First-principles data

A neutral cobalt vacancy in YCoSb2 in P4/nmm, No. 129 (32-atom cell, from the pure elements) was studied in hybrid DFT (HSE06) (remark: doubtful: it includes the strain energy of another functional's geometry), where its E_f equals -0.2 eV.

A neutral Li interstitial in Cd2Zn4S5Se in Cm (36-atom cell, from the pure elements) was studied in DFT (r2SCAN), where its E_f equals 0.1 eV.

A neutral Tl-on-Pt antisite (11-fold site) in Pt5TlP in P4/mmm (28-atom cell, from the pure elements) was studied in r2SCAN+rVV10 (remark: doubtful: it includes the strain energy of another functional's geometry), where its E_f equals 2.3 eV.

A neutral lanthanum vacancy in LaPd2O4 in I41/a, No. 88 (28-atom cell, from the pure elements) was studied in hybrid DFT (HSE06) (remark: doubtful: it includes the strain energy of another functional's geometry), where its E_f equals 14.1 eV.

Within DFT (LDA), a neutral strontium vacancy in SrZnBiSb in C2/m, No. 12 (32-atom cell, from the pure elements) (remark: doubtful: it includes the strain energy of another functional's geometry) is found to have an E_f of 3.3 eV.

A neutral tellurium vacancy (site 3 of 5) in La4SbTe7 in P-4m2, No. 115 (24-atom cell, from the pure elements) was studied in DFT (r2SCAN) (remark: doubtful), where its E_f equals 0.2 eV.

A neutral calcium vacancy in CaInN in P4/nmm, No. 129 (24-atom cell, from the pure elements) was studied in DFT-PBEsol, where its E_f equals 5.2 eV.

A neutral arsenic vacancy (site 1 of 2) in AsTe2 in P21, No. 4 (36-atom cell, As-rich) was studied in DFT (LDA) (remark: doubtful: it includes the strain energy of another functional's geometry), where its E_f equals 1.1 eV.

A neutral Ga-on-In antisite in InGa4BP6 in P3m1 (48-atom cell, from the pure elements) was studied in PBEsol+D3(BJ) (remark: doubtful: it includes the strain energy of another functional's geometry), where its E_f equals -0.7 eV.

A neutral arsenic vacancy (site 1 of 2) in Ga8P3As3Sb2 in Amm2, No. 38 (32-atom cell, from the pure elements) was studied in DFT-PBEsol, where its E_f equals 2.5 eV.

A neutral Fe-on-Ta antisite in TaFe in Pm-3m (32-atom cell, Ta-rich) was studied in DFT-PBEsol, where its E_f equals 0.9 eV.

A neutral hafnium vacancy in HfZrMoRh in P4mm, No. 99 (32-atom cell, from the pure elements) was studied in r2SCAN+SOC (remark: doubtful: it includes the strain energy of another functional's geometry), where its E_f equals 4.4 eV.

A neutral Sb vacancy (site 1 of 5) in BiSb5Se6Te3 in P1 (30-atom cell, from the pure elements) was studied in PET-MAD-S 1.6+D3(BJ) (machine-learned potential), where its E_f equals 1.5 eV.

Within hybrid DFT (HSE06), a neutral tin antisite on the germanium site (site 4 of 4) in SnSi3Ge4 in Fmm2, No. 42 (32-atom cell, from the pure elements) (remark: doubtful: it includes the strain energy of another functional's geometry) is found to have an E_f of 0.5 eV.

Within hybrid DFT (HSE06), a neutral cadmium antisite on the zinc site in CdHg2ZnTe4 in P-4m2, No. 115 (32-atom cell, from the pure elements) is found to have an E_f of 0.0 eV.

Within hybrid DFT (HSE06), a neutral tantalum vacancy in TaNbSi2P2 in P4mm, No. 99 (24-atom cell, from the pure elements) (remark: doubtful: it includes the strain energy of another functional's geometry) is found to have an E_f of 4.9 eV.